Task: estimate the HSE06 result for the (10-1) face of SrMgP3O2N5 [P21/c] (P termination above 2 N, O, SrMgN, P2O, 2 N, 2 N, P2O, SrMgN, O, 2 N, P, P, 2 N, O, SrMgN and P2O, from the bulk band edges).
Answer: ionization energy 6.39 eV